First-principles data

CaF₂ (bulk) (Fm-3m), etch reaction CaF2(s) + 2 NH3(g) → CaF2(NH3)2(g); ωB97M-V//r²SCAN+rVV10 (remark: only r2SCAN+rVV10 has a lab check's verdict); overall reaction energy per atom removed 2.75 eV
β-ZrF₄ (100) surface, reaction Zr* + 4 F* + 2 HCl(g) → Zr vacancy + ZrF2Cl2(g) + 2 HF(g) at a top Zr atom (originally bonded to 6 F), surface area of 1.54 nm² per cell; ωB97M-V//r²SCAN+rVV10 (remark: r2SCAN+rVV10 missed its lab check on which materials etch); overall reaction energy per atom removed 3.93 eV
Cu₂O (111) surface, no adsorbates, reaction Cu* + Hacnac(g) → Cu vacancy holding 1 H + Cu(acnac)(g) (acnac = 4-iminopent-2-en-2-olate) at a top Cu atom (originally bonded to 1 O), surface area of 1.24 nm² per cell; rev-vdW-DF2//r²SCAN+rVV10 (remark: r2SCAN+rVV10 missed its lab check on which materials etch; its electronic state is in doubt); overall reaction energy per atom removed 1.38 eV
CoCl₂ (bulk) (R-3m), etch reaction CoCl2(s) + 2 Hhfac(g) → Co(hfac)2(g) + 2 HCl(g); r²SCAN+rVV10 (remark: another spin state is close in energy); overall reaction energy per atom removed 1.45 eV
NiCl₂ (101̄4) surface, reaction Ni* + 2 Cl* + dmpe(g) → Ni vacancy + NiCl2(dmpe)(g) (dmpe = 1,2-bis(dimethylphosphino)ethane) at a top Ni atom (originally bonded to 5 Cl), surface area of 1.44 nm² per cell; r²SCAN+rVV10 (remark: not checked against measurements; another spin state is close in energy); overall reaction energy per atom removed 0.28 eV
F-covered amorphous HfO₂ (6.7 F atoms/nm²), reaction Hf* + 4 F* + 4 Ga(NMe2)3(g) → Hf vacancy + Hf(NMe2)4(g) + 4 GaF(NMe2)2(g) at a top Hf atom (originally bonded to 5 F and 1 O), surface area of 1.19 nm² per cell; rev-vdW-DF2//r²SCAN+rVV10 (remark: r2SCAN+rVV10 missed its lab check on which materials etch; one patch of a glass that a learned potential made; the surface is metastable, as it has a lower form); overall reaction energy per atom removed 5.20 eV
AlOF in amorphous form, reaction Al* + 3 F* + NH3(g) → Al vacancy + AlF3(NH3)(g) at a top Al atom (originally bonded to 4 F and 2 O), rebuilt surface geometry, in-plane cell area 1.39 nm²; HSE06-D3(BJ)//r²SCAN+rVV10 (remark: not checked against measurements; one site of one small amorphous model); overall reaction energy per atom removed 3.46 eV
bulk HfF4 (C2/c), etch reaction HfF4(s) + HCOOH(g) → HfF3(HCOO)(g) + HF(g); rev-vdW-DF2//r²SCAN+rVV10 (remark: only r2SCAN+rVV10 has a lab check's verdict); overall reaction energy per atom removed 2.23 eV
InF₃ (011̄2) surface, reaction In* + 3 F* + Hhfac(g) → In vacancy + InF2(hfac)(g) + HF(g) at a top In atom (originally bonded to 6 F), surface area of 1.17 nm² per cell; HSE06-D3(BJ)//r²SCAN+rVV10 (remark: r2SCAN+rVV10 missed its lab check on which materials etch); overall reaction energy per atom removed 4.07 eV
YF3(010), reaction Y* + 3 F* + 3 C2H6(g) → Y vacancy + Y(C2H5)3(g) + 3 HF(g) at a top Y atom (originally bonded to 8 F), 1.66 nm² cell; RPBE//r²SCAN+rVV10 (remark: r2SCAN+rVV10 missed its lab check on which materials etch); overall reaction energy per atom removed 11.78 eV
GaF₃ in amorphous form, reaction Ga* + 3 F* + 2 Hacac(g) → Ga vacancy + GaF(acac)2(g) + 2 HF(g) at a top Ga atom (originally bonded to 5 F), surface area of 1.39 nm² per cell; RPBE//r²SCAN+rVV10 (remark: r2SCAN+rVV10 missed its lab check on which materials etch; one site of one small amorphous model); overall reaction energy per atom removed 1.24 eV
SnF₄ (001) surface, reaction Sn* + 4 F* + Hacac(g) → Sn vacancy + SnF3(acac)(g) + HF(g) at a top Sn atom (originally bonded to 6 F), surface area of 1.65 nm² per cell; r²SCAN+rVV10 (remark: this method missed its lab check on which materials etch); overall reaction energy per atom removed 4.05 eV
fluorinated monoclinic ZrO2(-111), with 18.0 F per nm², reaction Zr* + 4 F* + SiBr4(g) → Zr vacancy + ZrF3Br(g) + SiFBr3(g) at a top Zr atom (originally bonded to already come out onto the surface, 6.4 Å from its site, and has 6 F), in a rebuilt form of the surface, 1.33 nm² cell; HSE06-D3(BJ)//r²SCAN+rVV10 (remark: r2SCAN+rVV10 missed its lab check on which materials etch; the surface has many rebuilt forms, and lower ones may exist; the surface is metastable, as it has a lower form); overall reaction energy per atom removed 2.18 eV
F-covered amorphous Al₂O₃ (7.2 F atoms/nm²), reaction Al* + 3 F* + TMEDA(g) → Al vacancy + AlF3(TMEDA)(g) (TMEDA = tetramethylethylenediamine) at a top Al atom (originally bonded to 2 O and 2 F), surface area of 1.11 nm² per cell; HSE06-D3(BJ)//r²SCAN+rVV10 (remark: not checked against measurements; one patch of a glass that a learned potential made; the surface is metastable, as it has a lower form); overall reaction energy per atom removed 1.10 eV
bulk In2O3 (Ia-3), etch reaction 1/2 In2O3(s) + 3 HCl(g) + 2 pyridine(g) → InCl3(py)2(g) + 1.5 H2O(g) (py = pyridine); r²SCAN+rVV10; overall reaction energy per atom removed -2.47 eV
ZrF₄ (bulk) (C2/c), etch reaction ZrF4(s) + PMe3(g) → ZrF4(PMe3)(g); HSE06-D3(BJ)//r²SCAN+rVV10 (remark: only r2SCAN+rVV10 has a lab check's verdict); overall reaction energy per atom removed 1.38 eV
ZnF₂ (110) surface, reaction Zn* + 2 F* + SiBr4(g) → Zn vacancy + ZnFBr(g) + SiFBr3(g) at a top Zn atom (originally bonded to 5 F), surface area of 1.65 nm² per cell; r²SCAN+rVV10 (remark: this method missed its lab check on which materials etch); overall reaction energy per atom removed 2.64 eV
fluorinated β-Ga2O3(010), with 11.6 F per nm², reaction Ga* + 3 F* + iPrOH(g) → Ga vacancy + GaF2(OiPr)(g) + HF(g) at a top Ga atom (originally bonded to 3 F and 2 O), 1.37 nm² cell; rev-vdW-DF2//r²SCAN+rVV10 (remark: r2SCAN+rVV10 missed its lab check on which materials etch; the surface is metastable, as it has a lower form); overall reaction energy per atom removed 4.08 eV
CoO (100) surface, no adsorbates, reaction Co* + 2 Hacac(g) → Co vacancy holding 2 H + Co(acac)2(g) at a top Co atom (originally bonded to 5 O), surface area of 1.42 nm² per cell; HSE06-D3(BJ)//r²SCAN+rVV10 (remark: r2SCAN+rVV10 missed its lab check on which materials etch; a structure isn't fully relaxed; another spin state is close in energy); overall reaction energy per atom removed -0.17 eV
ScF₃ (bulk) (Pm-3m), etch reaction ScF3(s) + 2 PMe3(g) → ScF3(PMe3)2(g); r²SCAN+rVV10; overall reaction energy per atom removed 1.53 eV
bulk TiO2 (P42/mnm), etch reaction TiO2(s) + 4 CF3COOH(g) → Ti(CF3COO)4(g) + 2 H2O(g); r²SCAN+rVV10; overall reaction energy per atom removed 0.76 eV
CuI (110) surface, reaction Cu* + I* + CO(g) → Cu vacancy + CuI(CO)(g) at a top Cu atom (originally bonded to 3 I), surface area of 1.52 nm² per cell; ωB97M-V//r²SCAN+rVV10 (remark: not checked against measurements; includes a rearrangement of the surface; the vacancy's form may be peculiar to r2SCAN+rVV10); overall reaction energy per atom removed 2.51 eV
fluorinated wurtzite ZnO(10-10), with 11.9 F per nm², reaction Zn* + 2 F* + 2 Hhfac(g) → Zn vacancy + Zn(hfac)2(g) + 2 HF(g) at a top Zn atom (originally bonded to 4 F and 1 O), 1.34 nm² cell; HSE06-D3(BJ)//r²SCAN+rVV10 (remark: r2SCAN+rVV10 missed its lab check on which materials etch; a structure isn't fully relaxed; the surface is metastable, as it has a lower form); overall reaction energy per atom removed 1.28 eV
Cu bulk (Fm-3m), etch reaction Cu(s) + 2 Htfac(g) → Cu(tfac)2(g) + H2(g) (tfac = trifluoroacetylacetonate); RPBE//r²SCAN+rVV10 (remark: only r2SCAN+rVV10 has a lab check's verdict); overall reaction energy per atom removed 1.14 eV
AlF₃ (bulk) (R-3c), etch reaction AlF3(s) + 3 HBr(g) → AlBr3(g) + 3 HF(g); ωB97M-V//r²SCAN+rVV10 (remark: only r2SCAN+rVV10 has a lab check's verdict); overall reaction energy per atom removed 3.91 eV
fluorinated (1̄11)-oriented slab of monoclinic ZrO₂ with 18.0 × 10¹⁴ fluorine atoms per cm², reaction Zr* + 4 F* + 4 Hhfac(g) → Zr vacancy + Zr(hfac)4(g) + 4 HF(g) at a top Zr atom (originally bonded to already come out onto the surface, 6.4 Å from its site, and has 6 F), rebuilt surface geometry, in-plane cell area 1.33 nm²; r²SCAN+rVV10 (remark: this method missed its lab check on which materials etch; the surface has many rebuilt forms, and lower ones may exist; the surface is metastable, as it has a lower form); overall reaction energy per atom removed 1.92 eV
CuCl₂ (001) surface, reaction Cu* + 2 Cl* + 2 NH3(g) → Cu vacancy + CuCl2(NH3)2(g) at a top Cu atom (originally bonded to 4 Cl), surface area of 1.67 nm² per cell; rev-vdW-DF2//r²SCAN+rVV10 (remark: not checked against measurements; a lower magnetic state may exist; its electronic state is in doubt); overall reaction energy per atom removed 0.80 eV
SnO₂(110) (rutile, fluorinated, F coverage 9.3 nm⁻²), reaction Sn* + 4 F* + HCl(g) → Sn vacancy + SnF3Cl(g) + HF(g) at a top Sn atom (originally bonded to 5 O and 1 F), surface area of 1.29 nm² per cell; RPBE//r²SCAN+rVV10 (remark: r2SCAN+rVV10 missed its lab check on which materials etch; sensitive to the slab's thickness); overall reaction energy per atom removed 2.28 eV
MgF₂ (110) surface, reaction Mg* + 2 F* + HBr(g) → Mg vacancy + MgFBr(g) + HF(g) at a top Mg atom (originally bonded to 5 F), surface area of 1.58 nm² per cell; r²SCAN+rVV10 (remark: this method missed its lab check on which materials etch); overall reaction energy per atom removed 5.90 eV
δ-ZnCl₂ cut to expose its (100) plane, reaction Zn* + 2 Cl* + THF(g) → Zn vacancy + ZnCl2(THF)(g) at a top Zn atom (originally bonded to 4 Cl), surface area of 1.82 nm² per cell; RPBE//r²SCAN+rVV10 (remark: not checked against measurements); overall reaction energy per atom removed 0.81 eV
bare MgO(100), reaction Mg* + 2 HCl(g) + CO(g) → Mg vacancy holding 2 H + MgCl2(CO)(g) at a top Mg atom (originally bonded to 5 O), 1.41 nm² cell; HSE06-D3(BJ)//r²SCAN+rVV10 (remark: not checked against measurements); overall reaction energy per atom removed 0.83 eV